Calculated properties

When the etch step CCl4(g) → CCl3 (near the surface, with no covalent bond to it) + Cl (on 1 Al), where the CCl3 is held as a cation (CCl4 breaking its C-Cl bond) on clean (0001)-oriented α-Al2O3 slab (1.37 nm² cell) is calculated with transition-state theory on r2SCAN+rVV10 (remark: not checked against measurements), the common logarithm of the reaction frequency per free site in s⁻¹ at 600 °C, gas supplied at 1 Torr is 3.6, the common logarithm of the elementary-step rate constant in s⁻¹ at 25 °C, referenced to the adsorbed state is 6.7, the common logarithm of the elementary-step rate constant in s⁻¹ at 250 °C, referenced to the adsorbed state is 9.2 and the common logarithm of the elementary-step rate constant in s⁻¹ at 600 °C, referenced to the adsorbed state is 10.5. When the C-terminated (000-1) surface of 4H-SiC with one hydrogen atom adsorbed on each terminal C is calculated with r2SCAN on r2SCAN+rVV10 geometries, the electronic relative permittivity at the centre of a thin slab, normal to its plane is 6.6. When gaseous BCl2(OPh) (name: dichloro(phenoxy)borane) is calculated with binary-encounter-Bethe (BEB) theory on Hartree-Fock orbitals with an ωB97M-V threshold (remark: not checked against measurements), the total EI cross section (70 eV) is 20.3 Å², the total EI cross section (100 eV) is 19.9 Å², the total EI cross section (200 eV) is 15.9 Å², the total EI cross section (500 eV) is 9.39 Å² and the total EI cross section (1000 eV) is 5.70 Å². When the reaction RuCl4(g) + 4/3 SiH3CH3(g) → Ru(s) + 4/3 SiCl3CH3(g) + 2 H2(g) is calculated with optB88-vdW//rev-vdW-DF2 (remark: this method missed its lab check, putting depositions too far uphill), the ΔE_elec of reaction is -5.23 eV, the free energy change of the reaction at 200 °C, 1 bar of each gas is -5.57 eV, the free energy change of the reaction at 300 °C, 1 bar of each gas is -5.63 eV and the free energy change of the reaction at 400 °C, 1 bar of each gas is -5.70 eV. When t-Hf0.5Zr0.5O2:Y (P42/nmc) with 6.25% Y on the cation sublattice and 1.56% charge-compensating V_O on the O sublattice (clamped to the polar phase's (111) plane at -1% biaxial strain, in its own lowest orientation, one quasi-random Hf15Zr15Y2O63 cell) is calculated with r2SCAN+rVV10, the CN_eff(Y) is 7.6, the mean Y bond length is 2.310 Å, the CN_eff(Hf) is 6.6, the mean Hf bond length is 2.131 Å, the CN_eff(Zr) is 6.8 and the mean Zr bond length is 2.154 Å. When a-MoSi2 (melt-quenched) is calculated with DFT-PBEsol (remark: a learned potential made the glass), the separation of the closest pair of Mo atoms is 2.72 Å, the shortest d(Mo–Si) is 2.34 Å and the separation of the closest pair of Si atoms is 2.25 Å. When kotulskite (palladium monotelluride) (#194) (r2SCAN structure) is calculated with DFT-r2SCAN, the v_F (Fermi-surface average) is 7.27 ×10⁵ m/s. We ran harmonic transition-state theory on r2SCAN+rVV10//rev-vdW-DF2 on dissociation of adsorbed H2 into 2 H adatoms on the Al-terminated RuAl(100) surface (remark: the same calculation in rev-vdW-DF2 missed its lab check on barriers) and found that its log10 k_f(200 °C) in s⁻¹ is 1.6, its log10 k_f(300 °C) in s⁻¹ is 3.0, its log10 k_f(400 °C) in s⁻¹ is 4.0, its base-10 logarithm of the per-site reverse rate constant in s⁻¹ at 300 °C and unit coverages is 4.5 and its log10 of the reactive uptake coefficient per gas-surface collision at T = 300 °C is -8.7. We ran rev-vdW-DF2 on r2SCAN+rVV10 geometries on single Na atom on freestanding graphene with a H-terminated four-atom hole (one C and its three neighbours), one H on each of 6 rim atoms (remark: not checked against measurements) and found that its through-plane migration barrier across the sheet from the landing site is 0.63 eV. When the As–F complex (As_{Ge}–F_{i}) in Ge (germanium) (at the measured lattice, charge 0) is calculated with DFT-r2SCAN (remark: such values missed their lab check; one k-point can split like atoms by about 0.3 eV), the Ge 2p XPS binding energy shift from the pristine host (initial-state approximation, one atom 0.3 Å away from the defect center) is 0.22 eV, the Ge 2p binding-energy shift from the defect-free crystal in the initial-state approximation (average of 3 atoms 2.5 Å from the defect center) is -0.13 eV, the mean Ge 2p BE shift vs. defect-free bulk in the initial-state approximation (3 atoms 4.0 Å from the defect centre, lower-valued of 2 groups at this distance) is -0.10 eV, the initial-state Ge 2p core-level binding energy shift relative to the pristine crystal, averaged over 3 atoms at 4.0 Å from the defect center (higher value of 2 inequivalent site types at that distance) is 0.35 eV, the mean Ge 2p BE shift vs. defect-free bulk in the initial-state approximation (3 atoms 4.7 Å from the defect centre, lower-valued of 2 groups at this distance) is -0.12 eV and the initial-state chemical shift of the germanium 2p binding energy, referenced to the perfect lattice, for the atom with the higher value of 2 distinct kinds lying 4.7 Å from the centre of the defect is 0.07 eV. When NF3 adsorbed on hydroxylated monoclinic HfO2(-111), with 2.3 terminal OH, 2.3 bridging OH and 2.3 H2O per nm² (coverage 0.76 per nm², intact) is calculated with r2SCAN+rVV10 (remark: at best metastable, as a reacted form is lower in r2SCAN+rVV10), the adsorbate charge state from Bader charge analysis (net charge, electron gain negative) is -0.01 e and the vacuum energy level shift on adsorption is -0.09 eV. When the elementary step CH4* + * → CH3* + H* on NiSi2(111) with Si termination is calculated with harmonic transition-state theory on RPBE//rev-vdW-DF2, the log10 k_f(200 °C) in s⁻¹ is -8.0, the log10 k_f(300 °C) in s⁻¹ is -4.8, the log10 k_f(400 °C) in s⁻¹ is -2.6, the base-10 logarithm of the per-site reverse rate constant in s⁻¹ at 300 °C and unit coverages is -4.0 and the log10 of the reactive uptake coefficient per gas-surface collision at T = 300 °C is -17.7. When the TaO(OH)2-OTaO(OH)2 + HF2⁻ + NH4⁺ reaction (aqueous, Ta-O cleavage, Ta2O5 cluster model) (3 further explicit waters, etchant at 1 mol/L, its parts already together, a path on which the metal first binds the new group) is calculated with ωB97M-V/SMD//B3LYP-D4 (remark: this method missed its lab check; rough, as its top isn't a saddle; the metal has fewer neighbors than in many solids, so may react far more easily than its film; the metal may hold too few waters; ωB97M-V's barriers on metals are below measured ones; forms with a further bridge, which can be much lower, were left out), the largest free energy barrier at 25 °C measured from the reactants or any preceding minimum is 69.3 kJ mol⁻¹ and the log₁₀(k_TST/s⁻¹) per bond (25 °C, [preassociated etchant] = 1 M) is 0.7. When the reaction AlH(acac)* → Al(acac)* + H* on Mo(110) (acac: acetylacetonate) is calculated with RPBE//rev-vdW-DF2 (remark: this method puts whole depositions too far uphill), the ΔE of reaction with adsorbates at infinite separation is -0.20 eV. When a native Si interstitial (Si_{i}) in β-silicon nitride (charge -3, spin 1/2, about C3h symmetry, nucleus: Si with 3 Si at 2.34 Å, part of the defect and with the most spin) is calculated with DD-PBE0 on HSE06 geometries, the spin density integrated over the atom's Voronoi cell is 0.659 electrons. We ran rev-vdW-DF2//r2SCAN+rVV10 on the reaction InCp → In* + C5H5* (InCp = (cyclopentadienyl)indium) on bare TiN(100) (1.16 nm² cell) (remark: r2SCAN+rVV10 missed its lab check on barriers; a lower path may exist; its electronic state is in doubt) and found that its ΔE‡ (from the adsorbed state) is 0.44 eV. We ran ωB97M-V//ωB97X-D3(BJ) on gaseous IrCl(NH2) (name: amidochloroiridium) (remark: not checked against measurements) and found that its anion vertical detachment energy is 2.43 eV. When Zr on the Ta site (Zr_{Ta}) in anosovite-type tantalum(V) nitride (on the 4c site with 6 N neighbours at a mean 2.08 Å) is calculated with DFT-HSE06, the Zr–N nearest-neighbour bond length for charge +3 is 2.10 Å and the off-centre displacement of the Zr atom at charge +3 is 0.16 Å. We ran ωB97M-V/SMD//B3LYP-D4 on the second transition state in the aqueous cleavage of the Si-Si bond of Si(OH)3-SiH3 (a cluster model of silicon) by HF2⁻ (1 further explicit water, etchant at 1 mol/L, associative path; at this point: Si-Si breaks and 3 H transfers) and found that its Wiberg bond index (WBI) for the Si-Si bond to the departing group is 0.18, its net atomic charge of the silicon centre from intrinsic atomic orbitals is 1.94 e and its partial charge on the leaving silicon from intrinsic atomic orbital analysis is -0.29 e. When the (-112) twin interface in beta-Ga2O3 is calculated with DFT-r2SCAN (remark: from thin grains and few k-points, so it can be tenths of an eV off; the two grains' band edges are offset, which narrows the gap), the position of the highest occupied level relative to the bulk valence band edge is -0.04 eV and the lowest unoccupied level relative to the bulk CBM is 0.10 eV. We ran DFT (LDA) on wurtzite GaN with Mg on 8.33% of the cation sites and Si on 8.33% of the cation sites (stress-free, one quasi-random Ga40Mg4Si4N48 cell, lowest unconstrained path found for polarization reversal in 48 formula units) (remark: not checked against measurements) and found that its ferroelectric switching barrier is 106.7 meV per formula unit. When a surface Rh atom (bonded to 9 Rh, and to Mo of the adsorbate; 0.1 Å above the adsorbate-free surface's top heavy atom) beside intact adsorbed MoF6 on clean Rh(111) (coverage 1.01 per nm²) is calculated with r2SCAN+rVV10, the shortest Rh–Rh bond is 2.65 Å, the longest Rh-Rh bond distance is 2.74 Å and the bond length between surface Rh and adsorbate Mo is 2.28 Å. When AlMe3 adsorbed on fluorinated anatase TiO2(001), with 4.7 terminal F per nm² (coverage 0.78 per nm², intact) is calculated with RPBE-D3//r2SCAN+rVV10 (remark: not checked against measurements; the real surface's reconstruction is left out; at best metastable, as a reacted form is lower in r2SCAN+rVV10), the adsorption energy with respect to half a free trimethylaluminium dimer is -0.66 eV. We ran rev-vdW-DF2//r2SCAN+rVV10 on the reaction Si (adatom) + Al (top layer) → Si (top layer) + Al (adatom) (an adatom's exchange into the top layer) on clean (11-20) face of AlN (1.07 nm² cell) (remark: not checked against measurements; its electronic state is in doubt) and found that its E_act is 1.63 eV and its reverse reaction barrier is 2.01 eV. We ran RPBE on r2SCAN+rVV10 geometries on single Ti atom on freestanding graphene with a H-terminated four-atom hole (one C and its three neighbours), one H on each of 6 rim atoms (remark: the same calculation in r2SCAN+rVV10 missed its lab check) and found that its binding energy at the most stable site, relative to the free atom (positive = bound) is 2.40 eV, its energy at the top of the pass-through barrier, relative to the atom far from the sheet is -2.10 eV, its relative energy of the deepest site (zero: adatom on pristine sheet) is -1.27 eV and its energy of the penetration transition state referenced to the adatom on the pristine sheet is -0.97 eV. When ScGe2 (Cmcm) is calculated with r2SCAN+SOC (remark: not checked against measurements), the a-axis ρ₀λ figure of merit in the constant-mean-free-path approximation is 13.0 ×10⁻¹⁶ Ω m², the (ρ₀λ)_b, constant mean free path is 19.4 ×10⁻¹⁶ Ω m², the ρ₀λ product along c (constant mean free path approximation) is 9.61 ×10⁻¹⁶ Ω m² and the orientation-averaged ρ₀λ figure of merit in the constant-mean-free-path approximation is 12.9 ×10⁻¹⁶ Ω m². When the band of the Si-Si stretch of SiH2 bonded to two Si (mixed with the motion of the slab's own bonds; Si-Si stretch of SiH2 bonded to Si; one mode per cell) at the reacting site after the step Si2H6(g) → Si2H5* + H* (at the two atoms of one dimer (bare Si and bare Si)) on clean Si0.75Ge0.25(001)-2×1 (2.4 nm² cell) is calculated with rev-vdW-DF2 (remark: not checked against measurements; the product may have lower forms), the out-of-plane IR intensity per cell is 0.1 km/mol. When the gas-phase dissociation hfac → CF3CCHC(O)CF3 + O (parent molecule: the neutral radical of the hexafluoroacetylacetonato ligand) is calculated with B2GP-PLYP-D3(BJ)//ωB97X-D3(BJ) (remark: not checked against measurements), the 0 K bond dissociation energy is 5.21 eV. We ran PBE0-D3(BJ)/SMD//B3LYP-D4 on borosilicate glass Si-O scission by HF (aqueous, cluster model Si(OH)3-OB(OH)2) (3 further explicit waters, etchant at 1 mol/L, associative path) (remark: this method missed its lab check; the change with temperature is unreliable) and found that its log₁₀(k_TST/s⁻¹) per bond (80 °C, [etchant] = 1 M) is 2.1. When Mo adatom on a free-standing 1T-ZrS2 monolayer with a nearest-neighbour S divacancy across the layer, one vacancy in the top and one in the bottom face is calculated with rev-vdW-DF2 on r2SCAN+rVV10 geometries (remark: the same calculation in r2SCAN+rVV10 missed its lab check; may not be converged; includes a lasting relaxation of the sheet; the empty opening is metastable), the energy at the top of the pass-through barrier, relative to the atom far from the sheet is -3.42 eV and the energy of the penetration transition state referenced to the adatom on the pristine sheet is 1.20 eV. When Al0.67Sc0.33N (wurtzite), Ga content 8.33% of cation sites ((0001) film at -2% biaxial strain, one quasi-random Al28Sc16Ga4N48 cell) is calculated with r2SCAN+rVV10, the mean atomic charge of Al from Bader analysis is 2.50 e, the mean atomic charge of Sc from Bader analysis is 1.87 e, the mean atomic charge of Ga from Bader analysis is 1.64 e and the mean atomic charge of N from Bader analysis is -2.22 e. We ran ωB97M-V/SMD//B3LYP-D4 on Si–N bond cleavage by HF together with H3O⁺ in the silicon nitride cluster model Si(OH)F2-NHSiH3 in aqueous solution (3 further explicit waters, etchant at 1 mol/L, its parts already together, associative path) (remark: this method missed its lab check; the change with temperature is unreliable; ωB97M-V's Si-N barriers are far below those from measured etch rates) and found that its largest free energy barrier at 80 °C measured from the reactants or any preceding minimum is 56.9 kJ mol⁻¹ and its log₁₀(k_TST/s⁻¹) per bond (80 °C, [preassociated etchant] = 1 M) is 4.5.